interstitial Hf in amorphous Ru46W28N26 (geometry-optimized from the largest cavities, site average) was studied in PBEsol on r2SCAN geometries (remark: not checked against measurements; a learned potential made the glass), where its solution energy (against bulk Hf) equals -2.07 eV.
Be replacing Sc in cubic Al3Sc [Pm-3m, cubic] (chemical potentials bounded by the elemental phases or spontaneous vacancy formation, competing compounds not considered) was studied in optB86b-vdW on r2SCAN geometries (remark: not checked against measurements), where its solution energy (Al-rich, Be from bulk Be) equals 1.55 eV and its solution energy (Sc-rich, Be from bulk Be) equals 3.47 eV.
Within r2SCAN+rVV10 on r2SCAN geometries, an extra Mo atom in amorphous Y2O3 (charge +5, Fermi level at mid-gap, mean over cells' lowest sites) (remark: not checked against measurements; a learned potential made the glass; the glass settled further in some cells) is found to have a solution energy (against bulk Mo) of 1.34 eV and a solution energy (against a free Mo atom) of -4.64 eV.
Within DD-PBE0 on r2SCAN geometries, an extra W atom in amorphous LaAlO3 (charge +5, Fermi level at mid-gap, mean over cells' lowest sites) (remark: not checked against measurements; a learned potential made the glass) is found to have a solution energy (against a free W atom) of -6.88 eV.
One triplet O2 molecule in amorphous ZrO2 (at one cell's lowest site, centred 1.92 Å from the nearest atom of the undisturbed glass, closest contact O to Zr 2.37 Å) was studied in r2SCAN+rVV10 (remark: not checked against measurements; a learned potential made the glass; the search can miss sites where the gas takes an electron or reacts), where its solution energy (from the free gas, negative if bound) equals 0.79 eV and its zero-point correction to the solution energy equals 0.06 eV.
Within PBEsol on r2SCAN geometries, an added Au atom in a-SiN:H (H content 20 at.%) (charge state 0, averaged over the lowest-energy site in each cell) (remark: not checked against measurements; the glass is a bond-switching model; the guest binds to a flaw of the glass in some cells) is found to have a solution energy (against bulk Au) of 2.03 eV and a solution energy (against a free Au atom) of -1.70 eV.
Within RPBE on r2SCAN geometries, Ta on Si's site in Ni2Si [Pnma] (remark: not checked against measurements) is found to have a solution energy (against bulk Ta and bulk Si) of 1.55 eV.
Within DFT (r2SCAN), Bi replacing Si in hexagonal TaSi2 [P6_222, hexagonal] (chemical potentials bounded by the elemental phases or spontaneous vacancy formation, competing compounds not considered) (remark: not checked against measurements) is found to have a solution energy (Ta-rich, Bi from bulk Bi) of 2.86 eV and a solution energy (Si-rich, Bi from bulk Bi) of 3.55 eV.
Within DFT (r2SCAN), Sb on Al's site in RuAl [Pm-3m] (rich limits set by the pure elements or spontaneous vacancies, ignoring other compounds) (remark: not checked against measurements) is found to have a solution energy (Ru-rich, Sb from bulk Sb) of -0.41 eV and a solution energy (Al-rich, Sb from bulk Sb) of 1.02 eV.
Within PBEsol on r2SCAN geometries, Mn replacing Si in hexagonal NbSi2 [P6_222, hexagonal] (chemical potentials bounded by the elemental phases or spontaneous vacancy formation, competing compounds not considered) (remark: not checked against measurements) is found to have a solution energy (Nb-rich, Mn from bulk Mn) of 0.78 eV and a solution energy (Si-rich, Mn from bulk Mn) of 1.77 eV.
Within PBEsol on r2SCAN geometries, Ni on Mo's site in MoP [P-6m2] (remark: not checked against measurements) is found to have a solution energy (against bulk Ni and bulk Mo) of 1.58 eV.
Zr replacing Rh in orthorhombic RhSi [Pnma, orthorhombic] was studied in RPBE on r2SCAN geometries (remark: not checked against measurements; may not be converged with the cell's size), where its solution energy (against bulk Zr and bulk Rh) equals 1.54 eV.
Within RPBE, a S interstitial in cubic Ni [Fm-3m, cubic] (ferromagnetic state, most favorable site, S–Ni coordination number 6, S from gaseous S2) (remark: not checked against measurements) is found to have a solution energy (without zero-point energy) of 1.40 eV and a solution energy (with zero-point energy) of 1.46 eV.
Within DFT (r2SCAN), interstitial Ni in amorphous WO3 (q = +2 e, Fermi level in mid-gap, arithmetic mean over the global-minimum sites of the cells) (remark: not checked against measurements; a learned potential made the glass; the glass settled further in some cells) is found to have a solution energy (against bulk Ni) of -2.68 eV and a solution energy (against a free Ni atom) of -7.27 eV.
interstitial Ir in amorphous Hf2Si2O5N2 (q = +2 e, Fermi level in mid-gap, arithmetic mean over the global-minimum sites of the cells) was studied in DFT (r2SCAN) (remark: not checked against measurements; a learned potential made the glass), where its solution energy (against bulk Ir) equals 3.98 eV and its solution energy (against a free Ir atom) equals -3.13 eV.
Within RPBE on r2SCAN geometries, Y replacing Ti in orthorhombic TiSi2 [Cmcm, orthorhombic] (chemical potentials bounded by the elemental phases or spontaneous vacancy formation, competing compounds not considered) (remark: not checked against measurements) is found to have a solution energy (Ti-rich, Y from bulk Y) of 0.88 eV and a solution energy (Si-rich, Y from bulk Y) of -0.49 eV.